Simulation summary

Calculations on a near-interfacial V_O center in the Al2O3 (amorphous)/β-Ga2O3(-201) stack (0.7 Å into the amorphous Al2O3 from interface 2, total charge +1, reaction: H in the O vacancy → the vacancy + H on a nearby anion) with hybrid DFT (HSE06) (remark: one path at one site in one model; the products have a lower arrangement; not checked against measurements) yield a back-reaction barrier, E_b,rev of 0.03 eV and a ΔE = E_final − E_initial of 2.39 eV.